Calculated properties

| Crystal | Space group | Method | Computed bandgap [eV] | measured |
|---|---|---|---|---|
| NaS6Sn2U | R3, no. 146 | hybrid DFT (HSE06) | 0.9 | - |
| L10 FeNi | P4/mmm, no. 123 | hybrid DFT (HSE06) | 0.0 | - |
| Li4SeO5 | C2/c | hybrid DFT (HSE06) | 4.8 | - |
| alpha-Bi2O11Ti4 | - | hybrid DFT (HSE06) | 3.6 | optical gap 3.24 eV (monoclinic, powder, UV-Vis diffuse reflectance) |